Cu(111)/CaZn$_2$P$_2$(0001) by r²SCAN+rVV10 with HSE06 band edges (remark: this method failed a lab check: a barrier's change between two metals on one substrate) → n-type Schottky barrier height 0.68 eV, p-type Schottky barrier height 0.82 eV
Pt(100)/monoclinic HfO$_2$(10-1) by r²SCAN+rVV10 with HSE06 band edges (remark: this method failed a lab check: a barrier's change between two metals on one substrate) → n-type Schottky barrier height 3.04 eV, p-type Schottky barrier height 2.62 eV; vs expt.: Pt on HfO2: Schottky barrier for electrons 3.3 eV (film, from band gap minus valence band offset, XPS), Schottky barrier for holes 2.8 eV (film, valence band top relative to Pt Fermi level, XPS)